| crystal | symmetry | case | functional | remark | net spin moment of the cell [μB] | largest spin moment on one atom [μB] |
|---|---|---|---|---|---|---|
| Ruddlesden-Popper ZrBa2O4 | - | bismuth at the zirconium position, 1 of 5 replaced | PBEsol | - | 1 | 0.190 |
| Sr2HfZrO6 | I4/m | K substituting for Sr, 1 in 8 | PBE | doubtful | 0.220 | 0.013 |
| ordered In0.25Al0.75As | Amm2 | neutral indium-site vacancy, 32-atom host supercell | PBE | doubtful | 0.260 | 0.035 |
| In5P4As | Cm | neutral P vacancy (site 4 of 4), 30-atom cell | PBE | doubtful | 0.103 | 0.008 |
| ordered Ga0.2Al0.8P0.6As0.4 | Cm | neutral aluminum-site vacancy (next to 2 As and 2 P), 30-atom host supercell | PBEsol+D3(BJ) | doubtful: the moment doesn't fit the electron count, so bands are partly filled on this k-mesh | 0.653 | 0.186 |
| ordered Ge0.5Si2.5N4 | Pm | indium at the silicon position (site 1 of 5), 1 of 10 replaced | PBEsol | doubtful: the moment doesn't fit the electron count, so bands are partly filled on this k-mesh | 0.564 | 0.067 |
| Li2RbH3 | P-3m1 | magnesium at the lithium position, 1 of 8 replaced | PBE | doubtful | 0.218 | 0.009 |
| ordered CoSi0.25Ge0.75 | R3 | zinc at the cobalt position (next to 6 Co, 6 Ge and 1 Si), 6.25% zinc-substituted, +1% equibiaxial strain in (0001) ∥ cubic {111} | PBE | doubtful: the moment doesn't fit the electron count, so bands are partly filled on this k-mesh | 0.833 | 0.083 |
| ZrHf2S6 | - | neutral sulfur-site vacancy (next to 2 Hf and 1 Zr) in a sheet, 27-atom host supercell | PBE | doubtful | 0.499 | 0.043 |
| Cr2ZnO2Se2 | Cm | neutral chromium-site vacancy (site 2 of 3), 28-atom host supercell | PBEsol | doubtful: the moment doesn't fit the electron count, so bands are partly filled on this k-mesh | 18.54 | 2.326 |
| Ge2HfN4 | Cc | carbon at the nitrogen position (site 4 of 4), 1 of 16 replaced | PBEsol | - | 1 | 0.317 |
| 1T-hafnium disulphide | - | antimony at the hafnium position, doped at 1 in 9, biaxially strained by +3% in the (0001) plane | r2SCAN+rVV10 | doubtful | 0.521 | 0.072 |
| Li4SSe | R-3m | N substituting for S, 1 in 4 | r²SCAN | - | 1 | 0.280 |
| Al2NP | R3m | neutral nitrogen-site vacancy, 28-atom host supercell | PBEsol | doubtful: the moment doesn't fit the electron count, so bands are partly filled on this k-mesh | 0.779 | 0.031 |
| SnTiS3Se | P3m1 | neutral sulfur interstitial, 24-atom host supercell | LDA | doubtful | 0.000 | 0.000 |
| ordered Mo0.5W0.5Se2 | P-3m1 | antimony at the molybdenum position, Sb doping level: 16.7% | PBE+D3(BJ) | doubtful | 0.360 | 0.132 |